We ran r2SCAN+rVV10 on Hg₂CuSe (R3̄m, no. 166) and found that its magnetization M is 0.00 μB per atom.
We ran r2SCAN+rVV10 on pyrite-type Bi₂Pt (Pa3̄, no. 205) and found that its solar absorptance αs (flat surface) is 36 % and its plasmonic FOM (−Re ε/Im ε) at 800 nm is 0.00.
When KSeO2Cl (P21/m) is calculated with DFT-HSE06, the computed smallest valence-to-conduction band separation at the same k-point is 2.97 eV.
When AgCs₂PS₄ (C2, no. 5) is calculated with r2SCAN+rVV10, the magnetization M is 0.00 μB per atom.